DFT results

## Ca2MgZn4Ga3 (P-4m2)
DFT (r2SCAN) results
ε2 at 3 eV excluding the intraband (Drude) term: 14
ε2 at 5 eV excluding the intraband (Drude) term: 4.9

## Ru2MnGa (P4/mmm)
DFT (r2SCAN) results
ε2 at 0.5 eV excluding the intraband (Drude) term: 53
ε2 at 0.75 eV excluding the intraband (Drude) term: 34
ε2 at 1 eV excluding the intraband (Drude) term: 31
ε2 at 1.25 eV excluding the intraband (Drude) term: 36
ε2 at 1.5 eV excluding the intraband (Drude) term: 29
ε2 at 2 eV excluding the intraband (Drude) term: 18

## LaAu2AlGe (P4/nmm)
DFT (r2SCAN) results
ε2 at 0.5 eV excluding the intraband (Drude) term: 52
ε2 at 0.75 eV excluding the intraband (Drude) term: 34
ε2 at 1 eV excluding the intraband (Drude) term: 25
ε2 at 1.25 eV excluding the intraband (Drude) term: 15
ε2 at 1.5 eV excluding the intraband (Drude) term: 14
ε2 at 2 eV excluding the intraband (Drude) term: 15

## BaRuIrGe2 (I-4m2)
DFT (r2SCAN) results
ε2 at 0.5 eV excluding the intraband (Drude) term: 12
ε2 at 0.75 eV excluding the intraband (Drude) term: 8.2
ε2 at 1 eV excluding the intraband (Drude) term: 11
ε2 at 1.25 eV excluding the intraband (Drude) term: 17
ε2 at 1.5 eV excluding the intraband (Drude) term: 21
ε2 at 2 eV excluding the intraband (Drude) term: 13

## YTe2 (C2/m)
r²SCAN+rVV10 results
ε2 at 3 eV excluding the intraband (Drude) term: 11
ε2 at 5 eV excluding the intraband (Drude) term: 10

## SrPd2Al8 (C2/m)
DFT (r2SCAN) results
ε2 at 0.5 eV excluding the intraband (Drude) term: 58
ε2 at 0.75 eV excluding the intraband (Drude) term: 49
ε2 at 1 eV excluding the intraband (Drude) term: 35
ε2 at 1.25 eV excluding the intraband (Drude) term: 29
ε2 at 1.5 eV excluding the intraband (Drude) term: 27
ε2 at 2 eV excluding the intraband (Drude) term: 21

## Sc2HfTaC4 (P2/m)
DFT (r2SCAN) results
ε2 at 3 eV excluding the intraband (Drude) term: 8.9
ε2 at 5 eV excluding the intraband (Drude) term: 7.7

## Ni7SnSb2 (I4/mmm)
DFT (r2SCAN) results
ε2 at 0.5 eV excluding the intraband (Drude) term: 113
ε2 at 0.75 eV excluding the intraband (Drude) term: 85
ε2 at 1 eV excluding the intraband (Drude) term: 48
ε2 at 1.25 eV excluding the intraband (Drude) term: 34
ε2 at 1.5 eV excluding the intraband (Drude) term: 28
ε2 at 2 eV excluding the intraband (Drude) term: 15

## La2AgAu2 (P4/mbm)
DFT (r2SCAN) results
ε2 at 3 eV excluding the intraband (Drude) term: 6.3
ε2 at 5 eV excluding the intraband (Drude) term: 6.8

## Sn3AsP2 (I4/mmm)
DFT (r2SCAN) results
ε2 at 3 eV excluding the intraband (Drude) term: 20
ε2 at 5 eV excluding the intraband (Drude) term: 3.3

## MoRh6In (P4/mmm)
DFT (r2SCAN) results
ε2 at 0.5 eV excluding the intraband (Drude) term: 64
ε2 at 0.75 eV excluding the intraband (Drude) term: 73
ε2 at 1 eV excluding the intraband (Drude) term: 73
ε2 at 1.25 eV excluding the intraband (Drude) term: 66
ε2 at 1.5 eV excluding the intraband (Drude) term: 55
ε2 at 2 eV excluding the intraband (Drude) term: 58

## Sr2Mg4Ge3Si (P-4m2)
DFT (r2SCAN) results
ε2 at 3 eV excluding the intraband (Drude) term: 21
ε2 at 5 eV excluding the intraband (Drude) term: 6.1